First-principles data

When a two-dimensional structure of SnSeS is calculated with HSE06@PBE, the calculated band gap is 1.58 eV.
When GeSi3 (#59) is calculated with vdW-DF-C09, the calculated band gap is 0.50 eV.
We ran DFT-PBEsol on a (10-10) slab of InAgSr (#189) (20.2 Å film) and found that its calculated band gap is 0.00 eV.
We ran DFT-r2SCAN on a (001) surface slab of RhSb (about 10 Å thick, with As for the outermost Sb) and found that its calculated band gap is 0.00 eV.
When a (001) slab of Ag2Au5Pd2 (#12) (8.1 Å film) is calculated with SCAN+rVV10, the calculated band gap is 0.00 eV.
When TeSe (P212121) is calculated with TASK, the calculated band gap is 0.00 eV. Experiment gives Se0.5Te0.5 (alloy, P3121) an optical gap of 0.75 eV (approximate, nominal composition, optical absorption).
We ran DFT (LDA) on a (11-20) slab of CrMo2VN4 (#156) (6.9 Å film) and found that its calculated band gap is 0.00 eV.
We ran DFT-HSE06 on the (110) surface of AuSbTe (C2/c) (12.6 Å film) and found that its calculated band gap is 0.72 eV.
When a (110) slab of AlCoFe4 (#123) (7.9 Å film) is calculated with DFT-HSE06, the calculated band gap is 0.00 eV.
We ran WC on RuCrNbTa (#99) and found that its calculated band gap is 0.00 eV.
We ran HSE03 on Ga5PAs3Sb (#44) and found that its calculated band gap is 0.95 eV.
When a (001) slab of B20 GaPd (7.3 Å film) is calculated with N12, the calculated band gap is 0.00 eV.